Calculated properties

CoPt₂Cu₂ (space group R3m) (uniaxial strain ∥ [112̄0]: +3%) was studied in DFT (PBEsol), where its density of states within about 0.2 eV of the Fermi level equals 0.805 states/eV per atom, its spin polarisation near the Fermi level equals -53.86 %, its largest spin moment on one atom equals 1.801 μB, its energy relative to the unstrained cell equals 8.772 meV/atom and its uniaxial stress, positive in tension equals 6.738 GPa.

NbMoSi4 (space group Cmmm) (on the lattice of CoMoSi4) was studied in DFT (PBE), where its density of states within about 0.2 eV of the Fermi level equals 0.258 states/eV per atom.

Within DFT (LDA), TiNbO₄ (space group Cmmm) is found to have a density of states within about 0.2 eV of the Fermi level of 0.562 states/eV per atom.

Within r2SCAN+rVV10, NaGaS₂ (space group P6̄m2) (with the lattice vectors of InGaS₂) is found to have a density of states within about 0.2 eV of the Fermi level of 0.628 states/eV per atom.

MgPb (space group Pmma) (uniaxial strain ∥ [010]: +2%) was studied in DFT (PBEsol), where its density of states within about 0.2 eV of the Fermi level equals 0.421 states/eV per atom and its mean Fermi velocity equals 11.61 10⁵ m/s.

Ti₃Bi (space group P6₃/mmc) was studied in SCAN, where its density of states within about 0.2 eV of the Fermi level equals 1.401 states/eV per atom.

Within DFT (LDA), Ni6GaBi (space group Pmm2) (+4.5% biaxial strain in the (010) plane) (remark: doubtful) is found to have a density of states within about 0.2 eV of the Fermi level of 0.960 states/eV per atom.

MnFeNi₆ (space group P4/mmm) was studied in PW91, where its density of states within about 0.2 eV of the Fermi level equals 0.718 states/eV per atom, its spin polarisation near the Fermi level equals -39.88 % and its largest spin moment on one atom equals 3.318 μB.

fluorite-type CoSi₂ (space group Fm3̄m) (uniaxial strain ∥ [110]: -3%) was studied in DFT (PBE), where its density of states within about 0.2 eV of the Fermi level equals 0.333 states/eV per atom and its mean Fermi velocity equals 7.464 10⁵ m/s.

AgCu₅Sn₂ (space group Pm) (+2.4% strain along [001], no Poisson relaxation) was studied in DFT (LDA), where its density of states within about 0.2 eV of the Fermi level equals 0.259 states/eV per atom, its energy relative to the unstrained cell equals 3.624 meV/atom and its uniaxial stress, positive in tension equals 3.573 GPa.

Within DFT (LDA), HfTaGe₂ (space group P4/mmm) is found to have a density of states within about 0.2 eV of the Fermi level of 0.497 states/eV per atom and a mean Fermi velocity of 4.953 10⁵ m/s.

CuAl₃ (space group P4/mmm) was studied in PW91, where its density of states within about 0.2 eV of the Fermi level equals 0.300 states/eV per atom.

Within DFT (PBE), C15 LaNi2 (space group Fd-3m) (-0.5% biaxial strain in the (110) plane) is found to have a density of states within about 0.2 eV of the Fermi level of 0.602 states/eV per atom, an energy relative to the unstrained cell of 0.412 meV/atom and a mean in-plane stress, positive in tension of -0.688 GPa.

MoAl₂ (space group P4/mmm) (-1.5% biaxial strain parallel to (001)) was studied in DFT (PBE), where its density of states within about 0.2 eV of the Fermi level equals 0.500 states/eV per atom, its mean Fermi velocity equals 4.386 10⁵ m/s, its energy relative to the unstrained cell equals 5.325 meV/atom and its mean in-plane stress, positive in tension equals -2.909 GPa.

Within BLYP, Nb₂TaRe (space group P2/m) is found to have a density of states within about 0.2 eV of the Fermi level of 0.647 states/eV per atom and a mean Fermi velocity of 6.034 10⁵ m/s.

TaMnRuAl (space group F-43m) was studied in RPBE, where its density of states within about 0.2 eV of the Fermi level equals 0.854 states/eV per atom, its mean Fermi velocity equals 2.045 10⁵ m/s, its spin polarisation near the Fermi level equals -89.50 % and its largest spin moment on one atom equals 0.998 μB.

Within rSCAN, Co2NiMn (space group I4/mmm) (on the lattice of Co2NiAl) is found to have a density of states within about 0.2 eV of the Fermi level of 0.769 states/eV per atom, a mean Fermi velocity of 2.899 10⁵ m/s, a spin polarisation near the Fermi level of -62.42 % and a largest spin moment on one atom of 3.617 μB.

Within optB88-vdW, Zr₃Ti₃C₄ (space group P3m1) (remark: doubtful) is found to have a density of states within about 0.2 eV of the Fermi level of 0.257 states/eV per atom.

Ba2BiNbO6 (space group P4/mmm) (at 6 GPa) was studied in LAK, where its density of states within about 0.2 eV of the Fermi level equals 0.124 states/eV per atom.

VNbS₄ (space group P6̄m2) was studied in vdW-DF-cx, where its density of states within about 0.2 eV of the Fermi level equals 0.656 states/eV per atom and its largest spin moment on one atom equals 0.969 μB.

Ba2HfTaO6 (space group P4/mmm) was studied in PW91, where its density of states within about 0.2 eV of the Fermi level equals 0.201 states/eV per atom.

Ba2TiNbO6 (space group P4/mmm) was studied in DFT (LDA), where its density of states within about 0.2 eV of the Fermi level equals 0.192 states/eV per atom.

Within DFT (LDA), ScNi5 (space group P6/mmm) (+2.4% biaxial strain in the (10-10) plane) is found to have a density of states within about 0.2 eV of the Fermi level of 1.037 states/eV per atom, a spin polarisation near the Fermi level of -38.48 % and a largest spin moment on one atom of 0.384 μB.

Within LAK, Ni₄N (space group P4̄3m) is found to have a density of states within about 0.2 eV of the Fermi level of 0.833 states/eV per atom.

In₅Sn (space group C2/m) was studied in LAK, where its density of states within about 0.2 eV of the Fermi level equals 0.441 states/eV per atom.

TiMo₂CrB₄ (space group Amm2) (+1% biaxial strain parallel to (100)) was studied in DFT (PBE), where its density of states within about 0.2 eV of the Fermi level equals 0.531 states/eV per atom, its spin polarisation near the Fermi level equals 9.12 %, its largest spin moment on one atom equals 0.511 μB, its energy relative to the unstrained cell equals 3.503 meV/atom and its mean in-plane stress, positive in tension equals 5.686 GPa.

SbIn₂As₃ (space group P6̄m2) was studied in PBE+D3, where its density of states within about 0.2 eV of the Fermi level equals 0.470 states/eV per atom.

VSiC₂ (space group P3m1) ((0001) in-plane biaxial strain of +1.6%, no out-of-plane cell relaxation) was studied in DFT (PBEsol), where its density of states within about 0.2 eV of the Fermi level equals 0.416 states/eV per atom and its mean in-plane stress, positive in tension equals 7.612 GPa.

bcc Mo (uniaxial strain ∥ [111]: -1.2%) was studied in DFT (PBE), where its density of states within about 0.2 eV of the Fermi level equals 0.622 states/eV per atom, its mean Fermi velocity equals 7.873 10⁵ m/s, its energy relative to the unstrained cell equals 2.100 meV/atom and its uniaxial stress, positive in tension equals -3.549 GPa.

RhCo3 (space group Pm-3m) was studied in rSCAN, where its density of states within about 0.2 eV of the Fermi level equals 0.796 states/eV per atom, its mean Fermi velocity equals 4.030 10⁵ m/s, its spin polarisation near the Fermi level equals -63.73 % and its largest spin moment on one atom equals 2.055 μB.

Within PBEsol+SOC, ZrTaSi₂ (space group Pmmm) is found to have a density of states within about 0.2 eV of the Fermi level of 0.536 states/eV per atom.

B2 LuIr (space group Pm3̄m) (+0.5% biaxial strain parallel to (001)) was studied in DFT (PBEsol) (remark: doubtful), where its density of states within about 0.2 eV of the Fermi level equals 0.219 states/eV per atom and its mean Fermi velocity equals 2.459 10⁵ m/s.